DFT results

* Mg3LaSc2 (P4/mmm): SevenNet-l3i5 (machine-learned potential) (remark: doubtful: it relaxed to a cell whose proportions differ from the given one's by over 8%; without LO-TO splitting) highest zone-center phonon 225 cm-1
* Mo3 Ru2 V4 (P3̄m1), at 2 GPa: DFT (r2SCAN) lattice constant a 4.279 Å, lattice constant c 7.915 Å, density 9.179 g/cm³, mean distance to the nearest neighbour 2.597 Å, shortest distance from Ru to its first shell of neighbours 2.572 Å, longest distance from Ru to its first shell of neighbours 3.039 Å